According to r2SCAN with HSE06 band edges, V_Mo in scheelite-type SrMoO4 (in the growth that favours it most) has an E_form at the VBM (q = -6) of 28.98 eV.
At the r2SCAN level, a self-trapped hole in Ba2HfO4 (I4/mmm) shows a trapping energy E_trap of 0.45 eV, a height of the level above the top of the valence band of 1.42 eV, a distortion energy E_dist of 0.97 eV and a hopping barrier of 0.05 eV.
According to r2SCAN, the (1 0 1) face of monoclinic indium aluminum phosphide (InAl2P3) (Cc, #9) (P-terminated, with InAl2P beneath, from the bulk band edges) has a CBM depth below vacuum of 3.81 eV.
At the r2SCAN level, the (1 1 0) face of monoclinic zinc ruthenium oxide (ZnRuO4) (P2/c, #13) (O-terminated, with O beneath) shows a displacement of surface oxygen atoms away from the middle of the slab of 0.12 angstrom.
According to HSE06, Li on Zn's site next to Na on Zn's site in wurtzite ZnO (P63mc) (remark: a level of Li_Zn–Na_Zn(0) may be missing; at or just beyond a band edge in HSE06) has a transition level ε(0/−) measured from the VBM of -0.01 eV and a transition level ε(0/−) measured down from the CBM of 2.54 eV.
According to r2SCAN, the (10-11) surface of HoB2 (P6/mmm) (ending in B over Ho) has a vacuum work function of 3.30 eV.
According to r2SCAN with HSE06 band edges, Mg_Cu in monoclinic Cu2CdGeTeS3 (Cm, #8) has a transition level ε(+/0) measured from the VBM of 1.19 eV and a transition level ε(+/0) measured down from the CBM of 0.01 eV.
At the r2SCAN+U level, the (20-1) surface of Ba8V7O22 (C2/m) (ending in 2 O (out of BaO2) over BaO, VO, Ba (out of BaO2) and O) shows a local magnetic moment of the topmost V atoms of 0.00 μ_B.
According to r2SCAN, the (110) surface of Ba9In4 (I4/m) (ending in half a plane of Ba over Ba and In) has a vacuum work function of 2.23 eV.
According to r2SCAN with HSE06 band edges, interstitial Pr in Pr2(HPO3)3·H2O (P21/c) (in equilibrium with the phases into which the crystal would decompose) has an E_form at the VBM (q = +3) of -4.93 eV, an E_form at the VBM (q = +2) of -0.83 eV, an E_form at the VBM (q = +1) of 4.25 eV, an E_form at the VBM (q = 0) of 9.38 eV, an E_form at the VBM (q = -1) of 14.56 eV and an E_form at the VBM (q = -2) of 20.03 eV.
At the r2SCAN level, Pb and Th on each other's sites in ThPb3 (Pm-3m) (charge: 0) shows a formation energy of a pair of neighbouring anti-site defects of 1.86 eV.
At the r2SCAN with HSE06 band edges level, interstitial H in Ruddlesden-Popper Sr2HfO4 (I4/mmm) (in the growth that favours it most) (remark: The perfect crystal gains by a distortion that a defect or a carrier set off in another calculation, so it is probably unstable at 0 K, and these numbers are for the undistorted form) shows an E_form at the VBM (q = +1) of -1.87 eV and an E_form at the VBM (q = -1) of 4.50 eV.